Computed values

When La<sub>4</sub>PdRh<sub>3</sub> intermetallic (space group #8) is calculated with MACE-MPA-0 (machine-learned potential), the G<sub>Hill</sub> is 18.40 GPa, the Young's modulus (Voigt–Reuss–Hill average) is 50.76 GPa, the ω<sub>max</sub>(Γ) of the simulation cell is 124.3 cm^-1, the ΔE<sub>mix</sub> vs. Cmcm LaRh and Cmcm LaPd is -8.833 meV per atom, the VRH Poisson's ratio is 0.379 and the longitudinal wave speed c<sub>L</sub> in a polycrystal is 3.389 km s⁻¹.
We ran EAM (force field) on Co<sub>4</sub>NiCu<sub>2</sub> intermetallic (space group #166) and found that its G<sub>Hill</sub> is 64.85 GPa, its Young's modulus (Voigt–Reuss–Hill average) is 170.8 GPa, its elastic modulus C<sub>11</sub> is 270.1 GPa, its elastic modulus C<sub>12</sub> is 112.0 GPa, its elastic modulus C<sub>13</sub> is 87.22 GPa and its elastic modulus C<sub>33</sub> is 284.7 GPa.
We ran PET-MAD-S 1.6 (machine-learned potential) on AlGaSSe<sub>2</sub> (space group #9) and found that its G<sub>Hill</sub> is 22.08 GPa, its Young's modulus (Voigt–Reuss–Hill average) is 54.09 GPa, its ω<sub>max</sub>(Γ) of the simulation cell is 475.2 cm^-1, its ΔE<sub>mix</sub> vs. Imm2 Ga<sub>2</sub>SSe<sub>2</sub> and Imm2 Al<sub>2</sub>SSe<sub>2</sub> is 1.170 meV per atom, its VRH Poisson's ratio is 0.225 and its longitudinal wave speed c<sub>L</sub> in a polycrystal is 3.985 km s⁻¹.
When Si<sub>4</sub>C<sub>3</sub>Sn (space group #160) is calculated with PET-OMat-S (machine-learned potential), the G<sub>Hill</sub> is 87.82 GPa, the Young's modulus (Voigt–Reuss–Hill average) is 216.2 GPa, the elastic modulus C<sub>11</sub> is 234.4 GPa, the elastic modulus C<sub>12</sub> is 58.76 GPa, the elastic modulus C<sub>13</sub> is 76.33 GPa and the elastic modulus C<sub>33</sub> is 332.3 GPa.
We ran SevenNet-l3i5 (machine-learned potential) on YTi2Ni9 (space group R-3m) and found that its G<sub>Hill</sub> is 67.50 GPa, its Young's modulus (Voigt–Reuss–Hill average) is 179.9 GPa, its elastic modulus C<sub>11</sub> is 283.0 GPa, its elastic modulus C<sub>12</sub> is 142.8 GPa, its elastic modulus C<sub>13</sub> is 119.3 GPa and its elastic modulus C<sub>33</sub> is 286.5 GPa.
When Ag2Au3Sn (space group C2) is calculated with PET-OMat-S (machine-learned potential), the G<sub>Hill</sub> is 13.45 GPa, the Young's modulus (Voigt–Reuss–Hill average) is 38.65 GPa, the ω<sub>max</sub>(Γ) of the simulation cell is 138.9 cm^-1, the ΔE<sub>mix</sub> vs. C2/m Ag<sub>5</sub>Sn and C2/m Au<sub>5</sub>Sn is -38.71 meV per atom, the VRH Poisson's ratio is 0.437 and the longitudinal wave speed c<sub>L</sub> in a polycrystal is 2.968 km s⁻¹.
We ran PET-OMat-S (machine-learned potential) on iron cobalt silicide (FeCo<sub>4</sub>Si<sub>3</sub>) (space group #65) and found that its G<sub>Hill</sub> is 97.46 GPa, its Young's modulus (Voigt–Reuss–Hill average) is 251.3 GPa, its ω<sub>max</sub>(Γ) of the simulation cell is 442.3 cm^-1, its VRH Poisson's ratio is 0.289, its longitudinal wave speed c<sub>L</sub> in a polycrystal is 6.717 km s⁻¹ and its transverse elastic wave velocity in the polycrystal is 3.658 km s⁻¹.
When Cs<sub>4</sub>Mg<sub>2</sub>Cd<sub>2</sub>SbAs<sub>3</sub> (space group #42) is calculated with PET-OMat-S (machine-learned potential), the G<sub>Hill</sub> is 11.49 GPa, the Young's modulus (Voigt–Reuss–Hill average) is 27.90 GPa, the ω<sub>max</sub>(Γ) of the simulation cell is 233.0 cm^-1, the ΔE<sub>mix</sub> vs. P-4m2 Cs<sub>2</sub>MgCdAs<sub>2</sub> and P-4m2 Cs<sub>2</sub>MgCdSb<sub>2</sub> is 8.189 meV per atom, the VRH Poisson's ratio is 0.214 and the longitudinal wave speed c<sub>L</sub> in a polycrystal is 2.600 km s⁻¹.
We ran PET-OMAD-S (machine-learned potential) on Li<sub>2</sub>SrAsH (space group #63) and found that its G<sub>Hill</sub> is 29.61 GPa, its Young's modulus (Voigt–Reuss–Hill average) is 70.37 GPa, its VRH Poisson's ratio is 0.188, its longitudinal wave speed c<sub>L</sub> in a polycrystal is 4.706 km s⁻¹, its transverse elastic wave velocity in the polycrystal is 2.917 km s⁻¹ and its Debye temperature (elastic) is 372.9 K.
When InGa<sub>2</sub>BP<sub>4</sub> (space group #38) is calculated with HSE06 hybrid DFT, the G<sub>Hill</sub> is 56.16 GPa, the Young's modulus (Voigt–Reuss–Hill average) is 138.9 GPa, the VRH Poisson's ratio is 0.236, the H<sub>V</sub> (empirical estimate) is 8.481 GPa, the longitudinal wave speed c<sub>L</sub> in a polycrystal is 6.233 km s⁻¹ and the transverse elastic wave velocity in the polycrystal is 3.662 km s⁻¹.
When tungsten tin sulfide (W<sub>4</sub>SnS<sub>10</sub>) (space group #8) is calculated with PET-OMat-S+D3(BJ) (machine-learned potential), the G<sub>Hill</sub> is 25.79 GPa, the Young's modulus (Voigt–Reuss–Hill average) is 65.96 GPa and the VRH Poisson's ratio is 0.279.
We ran PET-OMat-S (machine-learned potential) on triclinic Ag2 Be1 S1 Sn1 Te3 (space group P1) and found that its G<sub>Hill</sub> is 17.35 GPa, its Young's modulus (Voigt–Reuss–Hill average) is 45.96 GPa, its ω<sub>max</sub>(Γ) of the simulation cell is 510.8 cm^-1, its ΔE<sub>mix</sub> vs. I-4 BeAg<sub>2</sub>SnS<sub>4</sub> and I-4 BeAg<sub>2</sub>SnTe<sub>4</sub> is 12.96 meV per atom, its VRH Poisson's ratio is 0.325 and its longitudinal wave speed c<sub>L</sub> in a polycrystal is 3.470 km s⁻¹.
When indium aluminum arsenide (InAl<sub>2</sub>As<sub>3</sub>) (space group #31) is calculated with PET-OMat-S (machine-learned potential), the G<sub>Hill</sub> is 33.96 GPa, the Young's modulus (Voigt–Reuss–Hill average) is 85.69 GPa, the VRH Poisson's ratio is 0.262, the H<sub>V</sub> (empirical estimate) is 5.127 GPa, the longitudinal wave speed c<sub>L</sub> in a polycrystal is 4.951 km s⁻¹ and the transverse elastic wave velocity in the polycrystal is 2.813 km s⁻¹.
When copper mercury indium selenide (CuHg<sub>2</sub>InSe<sub>4</sub>) (space group #8) is calculated with MACE-MPA-0 (machine-learned potential), the G<sub>Hill</sub> is 12.88 GPa, the Young's modulus (Voigt–Reuss–Hill average) is 34.90 GPa, the VRH Poisson's ratio is 0.355, the longitudinal wave speed c<sub>L</sub> in a polycrystal is 2.942 km s⁻¹, the transverse elastic wave velocity in the polycrystal is 1.396 km s⁻¹ and the Debye temperature (elastic) is 153.8 K.
When titanium vanadium oxide (TiVO<sub>4</sub>) (space group #11) is calculated with SevenNet-l3i5 (machine-learned potential), the G<sub>Hill</sub> is 21.67 GPa, the Young's modulus (Voigt–Reuss–Hill average) is 59.53 GPa, the VRH Poisson's ratio is 0.373, the longitudinal wave speed c<sub>L</sub> in a polycrystal is 6.346 km s⁻¹, the transverse elastic wave velocity in the polycrystal is 2.855 km s⁻¹ and the Debye temperature (elastic) is 373.2 K.
We ran PET-OMat-S+D3(BJ) (machine-learned potential) on ordered GaSe<sub>0.375</sub>S<sub>0.625</sub> (space group #8) and found that its G<sub>Hill</sub> is 21.52 GPa, its Young's modulus (Voigt–Reuss–Hill average) is 53.37 GPa, its ω<sub>max</sub>(Γ) of the simulation cell is 340.8 cm^-1, its ΔE<sub>mix</sub> vs. P63/mmc GaSe and P63/mmc GaS is 5.984 meV per atom and its VRH Poisson's ratio is 0.240.
When strontium ruthenium iron oxide (SrRuFeO<sub>6</sub>) (space group #149) is calculated with GGA-PBEsol (remark: doubtful), the G<sub>Hill</sub> is 44.60 GPa, the Young's modulus (Voigt–Reuss–Hill average) is 117.5 GPa, the elastic modulus C<sub>11</sub> is 227.1 GPa, the elastic modulus C<sub>12</sub> is 118.2 GPa, the elastic modulus C<sub>13</sub> is 64.91 GPa and the elastic modulus C<sub>33</sub> is 109.5 GPa.
When TiV<sub>2</sub> intermetallic (space group #194) is calculated with PET-OMAD-S (machine-learned potential), the G<sub>Hill</sub> is 25.71 GPa, the Young's modulus (Voigt–Reuss–Hill average) is 72.79 GPa, the elastic modulus C<sub>11</sub> is 190.5 GPa, the elastic modulus C<sub>12</sub> is 114.7 GPa, the elastic modulus C<sub>13</sub> is 122.1 GPa and the elastic modulus C<sub>33</sub> is 197.4 GPa.
We ran MACE-MPA-0 (machine-learned potential) on scandium indium aluminum nitride (ScIn<sub>3</sub>Al<sub>3</sub>N<sub>7</sub>) (space group #8) and found that its G<sub>Hill</sub> is 58.78 GPa, its Young's modulus (Voigt–Reuss–Hill average) is 154.1 GPa, its ω<sub>max</sub>(Γ) of the simulation cell is 708.9 cm^-1, its VRH Poisson's ratio is 0.311, its longitudinal wave speed c<sub>L</sub> in a polycrystal is 6.479 km s⁻¹ and its transverse elastic wave velocity in the polycrystal is 3.393 km s⁻¹.
We ran HSE06 hybrid DFT on Sc<sub>8</sub>C<sub>4</sub>N (space group #166) and found that its G<sub>Hill</sub> is 70.05 GPa, its Young's modulus (Voigt–Reuss–Hill average) is 174.4 GPa, its elastic modulus C<sub>11</sub> is 248.9 GPa, its elastic modulus C<sub>12</sub> is 71.21 GPa, its elastic modulus C<sub>13</sub> is 44.19 GPa and its elastic modulus C<sub>33</sub> is 213.5 GPa.
We ran MACE-MPA-0 (machine-learned potential) on Sr<sub>2</sub>Sc<sub>4</sub>SO<sub>7</sub> (space group #12) and found that its G<sub>Hill</sub> is 61.10 GPa, its Young's modulus (Voigt–Reuss–Hill average) is 156.0 GPa, its ω<sub>max</sub>(Γ) of the simulation cell is 609.0 cm^-1, its ΔE<sub>mix</sub> vs. Cmcm SrSc<sub>2</sub>O<sub>4</sub> and Cmcm SrSc<sub>2</sub>S<sub>4</sub> is 26.82 meV per atom, its VRH Poisson's ratio is 0.276 and its longitudinal wave speed c<sub>L</sub> in a polycrystal is 6.796 km s⁻¹.
When Ta<sub>5</sub>Ni<sub>8</sub> intermetallic (space group #166) is calculated with MACE-MPA-0 (machine-learned potential), the G<sub>Hill</sub> is 71.68 GPa, the Young's modulus (Voigt–Reuss–Hill average) is 191.5 GPa, the elastic modulus C<sub>11</sub> is 330.6 GPa, the elastic modulus C<sub>12</sub> is 156.6 GPa, the elastic modulus C<sub>13</sub> is 119.0 GPa and the elastic modulus C<sub>33</sub> is 305.2 GPa.
We ran MACE-MPA-0 (machine-learned potential) on strontium rhodium nickel antimonide (SrRhNiSb<sub>2</sub>) (space group #129) and found that its G<sub>Hill</sub> is 30.78 GPa, its Young's modulus (Voigt–Reuss–Hill average) is 81.40 GPa, its elastic modulus C<sub>11</sub> is 118.1 GPa, its elastic modulus C<sub>12</sub> is 45.62 GPa, its elastic modulus C<sub>13</sub> is 60.72 GPa and its elastic modulus C<sub>33</sub> is 118.5 GPa.
When Co2PdNi (space group P3m1) is calculated with EAM (force field), the G<sub>Hill</sub> is 57.77 GPa, the Young's modulus (Voigt–Reuss–Hill average) is 155.4 GPa, the elastic modulus C<sub>11</sub> is 250.3 GPa, the elastic modulus C<sub>12</sub> is 144.6 GPa, the elastic modulus C<sub>13</sub> is 108.2 GPa and the elastic modulus C<sub>33</sub> is 277.4 GPa.